First-principles data

Task: estimate the DFT-r2SCAN result for CaRuVO6 [P-31c].
Answer: abs(CQ) for Ru 16.2 MHz, highest NQR transition frequency for Ru 4.83 MHz, electric field gradient (EFG) Vzz at vanadium nuclei 1.07 ×10²¹ V/m², η of the EFG at V 0.11, abs(CQ) for V 1.34 MHz and highest NQR transition frequency for V 0.287 MHz

Q: What does r²SCAN+rVV10 give for C14H9CuN6S [Ama2]?
A: The abs(CQ) for S is 35.6 MHz and the highest NQR transition frequency for S is 17.9 MHz.

Task: estimate the r²SCAN+rVV10 result for K2SrHfTe4 [P2/m].
Answer: abs(CQ) for Hf 1133 MHz and highest NQR transition frequency for Hf 242 MHz

Task: estimate the r²SCAN+rVV10 result for Ba2PtBi6 [P-3m1].
Answer: abs(CQ) for Bi 356 MHz and highest NQR transition frequency for Bi 55.6 MHz

Task: estimate the DFT-r2SCAN result for CsK(H6TeO6)(SO4) [P21/c].
Answer: abs(CQ) for S 0.986 MHz and highest NQR transition frequency for S 0.559 MHz

Task: estimate the DFT-r2SCAN result for Zr3TiSb4 [R3].
Answer: abs(CQ) for Ti 10.3 MHz and highest NQR transition frequency for Ti 2.22 MHz

Q: What does r²SCAN+U+rVV10 give for NaPbCrCl6 [P-31c]?
A: The abs(CQ) for Cl is 20.5 MHz and the highest NQR transition frequency for Cl is 11.7 MHz.

Q: What does r²SCAN+U+rVV10 give for RbCrSnCl6 [P312]?
A: The abs(CQ) for Cl is 19.7 MHz and the highest NQR transition frequency for Cl is 11.0 MHz.

Task: estimate the DFT-r2SCAN result for Ti5NbBi2 [I4/mmm].
Answer: abs(CQ) for Bi 29.7 MHz and highest NQR transition frequency for Bi 4.94 MHz

Task: estimate the DFT-r2SCAN result for TiMnGa4 [P4/mmm].
Answer: abs(CQ) for Mn 48.6 MHz, highest NQR transition frequency for Mn 14.6 MHz, electric field gradient (EFG) Vzz at gallium nuclei 15.2 ×10²¹ V/m², η of the EFG at Ga 0.68, abs(CQ) for Ga 62.8 MHz and highest NQR transition frequency for Ga 33.7 MHz

Q: What does r²SCAN+U give for LiMoSb2O8 [Cmmm]?
A: The abs(CQ) for Mo is 7.15 MHz, the highest NQR transition frequency for Mo is 2.14 MHz, the electric field gradient (EFG) Vzz at antimony nuclei is 7.41 ×10²¹ V/m², the η of the EFG at Sb is 0.09, the abs(CQ) for Sb is 97.2 MHz and the highest NQR transition frequency for Sb is 29.1 MHz.

Q: What does r²SCAN+U give for MgNiPdF6 [P42nm]?
A: The abs(CQ) for Ni is 2.66 MHz and the highest NQR transition frequency for Ni is 1.34 MHz.

Task: estimate the DFT-r2SCAN result for NiSiAsO [P4/nmm].
Answer: abs(CQ) for O 0.103 MHz and highest NQR transition frequency for O 0.031 MHz

Task: estimate the DFT-r2SCAN result for TaNiPd2 [I4/mmm].
Answer: abs(CQ) for Ni 28.2 MHz, highest NQR transition frequency for Ni 14.1 MHz, electric field gradient (EFG) Vzz at palladium nuclei 1.88 ×10²¹ V/m², η of the EFG at Pd 0.00, abs(CQ) for Pd 30.0 MHz and highest NQR transition frequency for Pd 9.01 MHz

Task: estimate the r²SCAN+U result for CrNbVO6 [P42nm].
Answer: abs(CQ) for Nb 37.7 MHz, highest NQR transition frequency for Nb 6.25 MHz, electric field gradient (EFG) Vzz at vanadium nuclei 7.61 ×10²¹ V/m², η of the EFG at V 0.02, abs(CQ) for V 9.57 MHz and highest NQR transition frequency for V 2.05 MHz

Q: What does DFT-r2SCAN give for Ta2Zn3Al [P63/mmc]?
A: The abs(CQ) for Zn is 8.89 MHz, the highest NQR transition frequency for Zn is 2.60 MHz, the electric field gradient (EFG) Vzz at aluminum nuclei is 1.63 ×10²¹ V/m², the η of the EFG at Al is 0.00, the abs(CQ) for Al is 5.80 MHz and the highest NQR transition frequency for Al is 1.74 MHz.

Q: What does r²SCAN+rVV10 give for Sr2ZrTe4 [Pbam]?
A: The abs(CQ) for Zr is 27.9 MHz and the highest NQR transition frequency for Zr is 8.35 MHz.

Task: estimate the DFT-r2SCAN result for Co2IrSb6 [P-31m].
Answer: abs(CQ) for Sb 373 MHz and highest NQR transition frequency for Sb 111 MHz

Task: estimate the DFT-r2SCAN result for Sr2Pd4CuSi3 [P-4m2].
Answer: abs(CQ) for Cu 12.2 MHz and highest NQR transition frequency for Cu 6.12 MHz

Q: What does DFT-r2SCAN give for Ca3Ga2Ge3O12 [Ia-3d]?
A: The abs(CQ) for Ga is 5.93 MHz, the highest NQR transition frequency for Ga is 2.97 MHz, the electric field gradient (EFG) Vzz at germanium nuclei is -3.76 ×10²¹ V/m², the η of the EFG at Ge is 0.00, the abs(CQ) for Ge is 17.8 MHz and the highest NQR transition frequency for Ge is 2.97 MHz.

Task: estimate the r²SCAN+rVV10 result for RbBiMnSe3 [P21/m].
Answer: abs(CQ) for Bi 101 MHz, highest NQR transition frequency for Bi 16.7 MHz, electric field gradient (EFG) Vzz at manganese nuclei -1.49 ×10²¹ V/m², η of the EFG at Mn 0.56, abs(CQ) for Mn 11.9 MHz and highest NQR transition frequency for Mn 3.38 MHz

Q: What does DFT-r2SCAN give for Hf3Ni2IrGa3 [P-62m]?
A: The abs(CQ) for Ni is 23.1 MHz, the highest NQR transition frequency for Ni is 11.5 MHz, the electric field gradient (EFG) Vzz at gallium nuclei is 3.67 ×10²¹ V/m², the η of the EFG at Ga is 0.22, the abs(CQ) for Ga is 15.2 MHz and the highest NQR transition frequency for Ga is 7.64 MHz.

Q: What does DFT-r2SCAN give for Sc2MgZrN [P4/mmm]?
A: The abs(CQ) for Mg is 0.727 MHz, the highest NQR transition frequency for Mg is 0.218 MHz, the electric field gradient (EFG) Vzz at zirconium nuclei is -15.4 ×10²¹ V/m², the η of the EFG at Zr is 0.00, the abs(CQ) for Zr is 65.4 MHz and the highest NQR transition frequency for Zr is 19.6 MHz.

Task: estimate the DFT-r2SCAN result for VNiSi [Pnma].
Answer: abs(CQ) for Ni 3.65 MHz, highest NQR transition frequency for Ni 1.92 MHz, electric field gradient (EFG) Vzz at silicon nuclei -0.95 ×10²¹ V/m² and η of the EFG at Si 0.42

Q: What does DFT-r2SCAN give for ScHf2Zr4Ti [P4/mmm]?
A: The abs(CQ) for Zr is 9.48 MHz, the highest NQR transition frequency for Zr is 2.69 MHz, the electric field gradient (EFG) Vzz at titanium nuclei is 0.72 ×10²¹ V/m², the η of the EFG at Ti is 0.00, the abs(CQ) for Ti is 4.33 MHz and the highest NQR transition frequency for Ti is 0.928 MHz.

Q: What does r²SCAN+rVV10 give for C5H11Cl3GaN [P-1]?
A: The abs(CQ) for Ga is 5.13 MHz and the highest NQR transition frequency for Ga is 2.69 MHz.

Q: What does DFT-r2SCAN give for SrPdGe2 [Cmcm]?
A: The abs(CQ) for Pd is 56.7 MHz and the highest NQR transition frequency for Pd is 15.7 MHz.

Task: estimate the DFT-r2SCAN result for Rh5Al2As [Pbam].
Answer: abs(CQ) for As 70.0 MHz and highest NQR transition frequency for As 35.1 MHz

Q: What does r²SCAN+rVV10 give for (C4H10N2)(C6H6O2) [P-1]?
A: The abs(CQ) for N is 4.38 MHz and the highest NQR transition frequency for N is 3.53 MHz.

Task: estimate the r²SCAN+U result for ZnMnO3 [Pnma].
Answer: abs(CQ) for Mn 20.2 MHz and highest NQR transition frequency for Mn 5.40 MHz

Q: What does DFT-r2SCAN give for Pt2InGe2 [C2/m]?
A: The abs(CQ) for Ge is 28.2 MHz and the highest NQR transition frequency for Ge is 4.54 MHz.

Task: estimate the DFT-r2SCAN result for Ca2In5Ga [I4/mmm].
Answer: abs(CQ) for Ga 16.9 MHz and highest NQR transition frequency for Ga 8.46 MHz